Computed values

crystal & space group & system & method & remark & result \\
\hline
Ga2Al4AsSb5 & C2, #5 & neutral Sb-on-Al antisite (next to 4 Sb), 36 atoms/cell & GGA-PBEsol & doubtful & net spin moment of the cell 0.253 μB; largest spin moment on one atom 0.026 μB \\
W3MoS2Se4Te2 & P3m1, #156 & Br dopant on a Se site (site 3 of 4), 1/12 substitution & HSE06+D3(BJ) & doubtful & net spin moment of the cell 1 μB \\
Ba2CrO3F & P4/nmm, #129 & neutral vacant Ba site (next to 5 F and 4 O), 28 atoms/cell & GGA-PBEsol & - & net spin moment of the cell 10 μB; largest spin moment on one atom 2.225 μB \\
α-sodium metavanadate & C2/c, #15 & N dopant on an O site (2-fold site), 1/24 substitution & r²SCAN & - & net spin moment of the cell 1 μB; largest spin moment on one atom 0.629 μB \\
La2H2Cl3I & P3m1 & S substituting for Cl (site 2 of 3), 1 in 12 & r2SCAN+D3(BJ) & - & net spin moment of the cell 1 μB; largest spin moment on one atom 0.725 μB \\
ZrRhAs & F-43m & neutral Zr-on-Rh antisite, 24-atom cell & r²SCAN & doubtful: the moment doesn't fit the electron count, so bands are partly filled on this k-mesh & net spin moment of the cell 3.666 μB; largest spin moment on one atom 0.794 μB \\
CaTl2HgF6 & P1, #1 & neutral vacant F site (site 5 of 6), 30 atoms/cell & vdW-DF2 & doubtful: the moment doesn't fit the electron count, so bands are partly filled on this k-mesh & net spin moment of the cell 0.530 μB; largest spin moment on one atom 0.191 μB \\
FeSi-type PdAl & - & vanadium dopant on a Pd site, 3.12% V-doped & optB88-vdW & - & net spin moment of the cell 0.005 μB; largest spin moment on one atom 0.005 μB \\
ordered Ga0.25Al0.75As & P3m1, #156 & neutral Ga-on-As antisite (site 4 of 4), 32 atoms/cell & vdW-DF-C09 & doubtful & net spin moment of the cell 0.052 μB \\
SrCa2CuF8 & P-1, #2 & neutral H interstitial defect, 36 atoms/cell & GGA-PBEsol & - & net spin moment of the cell 2 μB; largest spin moment on one atom 0.566 μB \\
roquesite (copper indium sulfide) & - & Nb dopant on an In site, 1/8 substitution & r2SCAN+D3(BJ)-ATM & - & net spin moment of the cell 2 μB; largest spin moment on one atom 1.213 μB \\
MgVO3 & Cmcm, #63 & C dopant on an O site (4-fold site), 1/18 substitution & r2SCAN+D3(BJ)-ATM & - & net spin moment of the cell 4 μB; largest spin moment on one atom 0.788 μB \\